Simulation summary

According to HSE06-D3(BJ)//r2SCAN+rVV10, the reaction CH2CH(CH3)2* → H* + CH2C(CH3)2(g) (β-hydride elimination; the group's β H atom goes to the Si atom that bore the alkyl) at the two atoms of one dimer (Si-CH2CH(CH3)2 and Si-H) on otherwise H-covered Si(001)-2×1 (2.36 nm² cell) (remark: not checked against measurements) has an energy of the separated products relative to the initial state of 1.60 eV, a reaction energy (to the adsorbed products, before desorption) of 1.35 eV and an energy change on desorption of the product molecule (adsorbed → gas) of 0.25 eV. At the RPBE//r2SCAN+rVV10 level, the reaction C3H7Si* → C3H7* + Si* at a full inhibitor layer of trichloro(propyl)silane (bound by Si(nPr)Cl3 → SiC3H7* + 3 Cl*; 1.3 per nm²) on W(110) (clean surface) (1.48 nm² cell) (remark: r2SCAN+rVV10 missed its lab check on layers' densities and losses; the products may lie far above their lowest places) shows a reaction energy with products adsorbed of 1.71 eV. According to r2SCAN on r2SCAN+rVV10 geometries, the reaction Si-N + HF → Si-F + H-N of one molecule with one Si-N bond in a-Si4O5N2 (at one 1.62 Å bond picked for a low transition state, with the attacked Si bonded to 4 N, and the leaving N to 2 Si at an angle of 142° to the bond) (remark: the same calculation in r2SCAN+rVV10 missed its lab check on reaction energies; a learned potential made the glass; the attacked bond doesn't fully break) has an overall reaction energy from the free gas molecule and guest-free glass to the product (negative if downhill) of -1.49 eV. At the rev-vdW-DF2//r2SCAN+rVV10 level, the reaction Ru(tmm)(CO)3 → Ru(tmm)(CO)2* + CO (Ru(tmm)(CO)3 = tricarbonyl(trimethylenemethane)ruthenium) at a full inhibitor layer of trimethoxy(propyl)silane (bound by Si(nPr)(OMe)3 + H* → SiC5H13O2* + CH4O; 2.0 per nm²) on amorphous WO3 surface bearing 4.1 OH groups per square nanometer, a model of the native oxide on W metal (1.46 nm² cell) (remark: not checked against measurements; one patch of a glass that a learned potential made) shows a reaction energy before product desorption, relative to the separated reactants of 1.55 eV and a reaction energy to the fully separated products, referenced to the separated reactants of 1.55 eV. At the r2SCAN+rVV10//rev-vdW-DF2 level, *TiI4 + *AlI2 → *AlI3 + *TiI3 on Al-terminated Al3Ti(110) (remark: this method puts whole depositions too far uphill; may include the slab's own magnetism) shows a reaction energy relative to isolated adsorbed species, without coadsorbate interactions of 0.00 eV. At the optB88-vdW//rev-vdW-DF2 level, the reaction Rh(Me-amd)* → Rh(CH3NC(CH3)NCH2)* + H* on Al/Rh-terminated RhAl(110) (Me-amd: N,N'-dimethylacetamidinate) (remark: this method puts whole depositions too far uphill) shows a reaction energy relative to isolated adsorbed species, without coadsorbate interactions of -0.12 eV. According to r2SCAN+rVV10, the reaction O-H* + HfCl4 → O-HfCl3* + HCl on amorphous InGaZnO4 with 6.9 OH per nm² (1.16 nm² cell) (remark: not checked against measurements; one patch of a glass that a learned potential made; the slab has a lower form) has a reaction energy before product desorption, relative to the separated reactants of -1.93 eV, a reaction energy to the fully separated products, referenced to the separated reactants of -1.44 eV and an energy cost of desorbing the volatile by-product of 0.49 eV. According to r2SCAN on r2SCAN+rVV10 geometries, the reaction Si-O + HF → Si-F + H-O of one molecule with one Si-O bond in P-doped amorphous SiO2 (PSG) with eight Si atoms for every P atom (simulation cell Si32P4O74) (at one 1.6 Å bond picked for a low transition state, with the attacked Si bonded to 4 O, and the leaving O to 2 Si at an angle of 147° to the bond) (remark: the same calculation in r2SCAN+rVV10 missed its lab check on reaction energies; the glass is a bond-switching model; the molecule splits at another bond first) has an overall reaction energy from the free gas molecule and guest-free glass to the product (negative if downhill) of 0.11 eV. According to HSE06-D3(BJ)//r2SCAN+rVV10, the reaction O-H* + HfCl4 → O-HfCl3* + HCl at a full inhibitor layer of benzenethiol (bound by PhSH + OH* → C6H5S* + H2O; 4.2 per nm²), less one molecule per cell, on amorphous HfO2 with 6.7 OH per nm² (1.19 nm² cell) (remark: not checked against measurements; one patch of a glass that a learned potential made) has a reaction energy to the fully separated products, referenced to the separated reactants of 0.47 eV. At the optB88-vdW//rev-vdW-DF2 level, Mo(C2H5)* → Mo* + C2H5* on the Mo(110) surface (remark: this method puts whole depositions too far uphill) shows a reaction energy relative to isolated adsorbed species, without coadsorbate interactions of -0.32 eV. According to optB88-vdW//rev-vdW-DF2, AlH3* + CuCl* → AlH3Cl* + Cu* on θ-CuAl2(001) (Al termination) (remark: this method puts whole depositions too far uphill; the surface itself rearranges) has a reaction energy relative to isolated adsorbed species, without coadsorbate interactions of -0.12 eV. According to r2SCAN+rVV10, the reaction In (adatom) + Al (top layer) → In (top layer) + Al (adatom) (an adatom's exchange into the top layer) on AlN(10-10) clean surface (1.23 nm² cell) (remark: not checked against measurements) has an E_rxn of 2.21 eV. At the optB88-vdW//r2SCAN+rVV10 level, the reaction O-H* + SiMe2(C2H4CF3)(NMe2) → O-SiMe2(C2H4CF3)* + HNMe2 (SiMe2(C2H4CF3)(NMe2) = (dimethylamino)dimethyl(3,3,3-trifluoropropyl)silane) on amorphous Al2O3 surface bearing 7.2 OH groups per nm² (1.11 nm² cell) (remark: not checked against measurements; one patch of a glass that a learned potential made; the gaseous product is hardly bound there; the slab has a lower form) shows a reaction energy before product desorption, relative to the separated reactants of -0.78 eV. At the optB88-vdW//rev-vdW-DF2 level, the elementary step *COH → *CO + *H on the Ni/Si-terminated (010) facet of NiSi in the cell setting with b < a < c (remark: not checked against measurements) shows a reaction energy relative to isolated adsorbed species, without coadsorbate interactions of -0.78 eV. According to optB88-vdW//rev-vdW-DF2, *MoO2Br → *MoO2 + *Br on Mo3Si(110) (Si-terminated) (remark: this method puts whole depositions too far uphill) has a reaction energy relative to isolated adsorbed species, without coadsorbate interactions of -0.12 eV. At the r2SCAN+rVV10//rev-vdW-DF2 level, CH3CH2CHCH2* dissociation to CH3CHCHCH2* + H* at the (10-15) surface of ruthenium (remark: not checked against measurements) shows a reaction energy relative to isolated adsorbed species, without coadsorbate interactions of -0.61 eV. According to RPBE//rev-vdW-DF2, the reaction Al(C2H5)2(Cp)* → Al(C2H5)2* + (Cp)* on Al-terminated Al3Ta(110) (remark: this method puts whole depositions too far uphill) has a reaction energy relative to isolated adsorbed species, without coadsorbate interactions of -0.77 eV. According to rev-vdW-DF2, F loss from SiF2I* to give SiFI* and F* on Si-terminated C49-TiSi2(021) (a axis shortest, b axis longest) (remark: not checked against measurements; a pose with a barely broken bond is lower) has a reaction energy relative to isolated adsorbed species, without coadsorbate interactions of -0.09 eV. At the r2SCAN+rVV10//rev-vdW-DF2 level, SiCl2F2* -> SiCl2F* + F* on PtSi(011) with Si termination, in the b < a < c setting (remark: not checked against measurements) shows a reaction energy relative to isolated adsorbed species, without coadsorbate interactions of -1.41 eV. According to rev-vdW-DF2 on r2SCAN+rVV10 geometries, the reaction Si-CH3 + H2 → Si-H + CH4 of one molecule with one Si-CH3 bond in hydrogenated a-SiCN containing 39 atom % H (Si36N22C28H54 supercell) (at one 1.88 Å bond picked as typical, with the attacked Si bonded to 4 C, and the leaving C to 3 H and 1 Si at angles of 107°, 113° and 115° to the bond) (remark: the same calculation in r2SCAN+rVV10 missed its lab check on reaction energies; the glass is a bond-switching model) has an E_products − E_reactants (free molecule and empty glass as reactants, byproduct removed to the gas phase) of -0.19 eV. According to HSE06-D3(BJ)//r2SCAN+rVV10 with a ωB97M-V cluster correction, the reaction O-SiH2(NHtBu)* + H → O-SiH(NHtBu)* + H2 (hydrogen abstraction by a radical; following O-H* + SiH2(NHtBu)2 → O-SiH2(NHtBu)* + tBuNH2; the grafted Si is bonded to one O of the surface) on α-cristobalite SiO2(101) with 4.9 single silanols per nm² (1.63 nm² cell) (remark: not checked against measurements) has an E_rxn (non-interacting reactants to non-interacting products) of -0.46 eV, an energy change on going from infinitely separated reactants to surface-bound products, before any desorb of -0.52 eV and an energy change on desorption of the product molecule (adsorbed → gas) of 0.06 eV. At the rev-vdW-DF2 level, the conversion of adsorbed Co(tmeda)Cl2 and adsorbed AlH(CH3)2 to adsorbed Co(tmeda)Cl and adsorbed AlH(CH3)2Cl on the Al/Co termination of CoAl(110) (tmeda: tetramethylethylenediamine) (remark: this method puts whole depositions too far uphill) shows a reaction energy relative to isolated adsorbed species, without coadsorbate interactions of -0.42 eV. At the rev-vdW-DF2//r2SCAN+rVV10 level, the reaction O-H* + CoCp2 → O-Co(C5H5)* + CpH (CoCp2 = bis(cyclopentadienyl)cobalt) on Cu2O(100) with 5.6 bridging OH per nm² (a model of copper's native oxide) (1.43 nm² cell) (remark: not checked against measurements) shows a reaction energy before product desorption, relative to the separated reactants of 0.12 eV. At the RPBE//rev-vdW-DF2 level, HCHO* dissociation to HCO* + H* at the (111) surface of rhodium (remark: not checked against measurements) shows a reaction energy relative to isolated adsorbed species, without coadsorbate interactions of -0.49 eV. At the RPBE//rev-vdW-DF2 level, the reaction ScCp2Cl* + Al(N(CH3)2)2* → ScCp2* + Al(N(CH3)2)2Cl* on Al/Sc-terminated Al3Sc(111) (remark: this method puts whole depositions too far uphill) shows a reaction energy relative to isolated adsorbed species, without coadsorbate interactions of 0.63 eV. At the rev-vdW-DF2 level, the elementary step Mo(NH3)I* → MoI* + NH3* on the Mo/N termination of β-Mo2N(001) (remark: this method puts whole depositions too far uphill; the program warned about an electronic state) shows a reaction energy relative to isolated adsorbed species, without coadsorbate interactions of 0.04 eV. According to rev-vdW-DF2, the surface reaction NiO(ads) → Ni(ads) + O(ads) on Ni(111) (remark: this method puts whole depositions too far uphill) has a reaction energy relative to isolated adsorbed species, without coadsorbate interactions of -0.15 eV. According to optB88-vdW//r2SCAN+rVV10, the reaction MoO2Br* + H2 → MoHO2* + HBr on amorphous Si3N4 with 4.3 NH2 and 4.3 NH per nm², carrying the product of N-H* + MoO2Br2 → N-MoO2Br* + HBr (1.16 nm² cell) (remark: not checked against measurements; its edge-sharing tetrahedra may be unusually reactive; one patch of a glass that a learned potential made; the adsorbed by-product has given its proton to another atom; the precursor's own reaction is doubtful; the slab has a lower form) has a reaction energy before product desorption, relative to the separated reactants of 0.59 eV and an energy cost of desorbing the volatile by-product of 0.85 eV. At the RPBE//rev-vdW-DF2 level, the reaction Mo(N(CH3)2)2* + H* → Mo(N(CH3)2)* + HN(CH3)2* on Si-terminated Mo5Si3(110) (remark: this method puts whole depositions too far uphill) shows a reaction energy relative to isolated adsorbed species, without coadsorbate interactions of -0.14 eV. At the optB88-vdW//rev-vdW-DF2 level, the reaction Si(CH3)(N(C(CH3)(NCH(CH3)2))(CH(CH3)2))* → iPr-amd* + SiCH3* on Cu(111) (iPr-amd: N,N'-diisopropylacetamidinate) (remark: not checked against measurements) shows a reaction energy relative to isolated adsorbed species, without coadsorbate interactions of 0.30 eV. At the RPBE//rev-vdW-DF2 level, the reaction Al(C2H5)2* + IrCl(CO)3* → Al(C2H5)2Cl* + Ir(CO)3* on the Al/Ir-terminated IrAl(110) surface (remark: this method puts whole depositions too far uphill) shows a reaction energy relative to isolated adsorbed species, without coadsorbate interactions of -1.00 eV. According to rev-vdW-DF2, the reaction Ta((CH3)3CN)(NH)* → Ta((CH3)3CN)* + NH* on N-terminated ε-TaN(10-11) (remark: this method puts whole depositions too far uphill) has a reaction energy relative to isolated adsorbed species, without coadsorbate interactions of 0.21 eV.